Computed values

TlMo<sub>3</sub>Se<sub>3</sub> (space group P6<sub>3</sub>/m); DFT (LDA); theoretical highest occupied to lowest unoccupied eigenvalue gap 0.000 eV